Computed values

diamond cubic Si, titanium interstitial defect, most stable configuration of each charge state / HSE06 (remark: a charge isn't stable at this strain) / ΔEf at +2% biaxial strain in the (001) plane, lowest-energy defect orientation, q = 0 -192 meV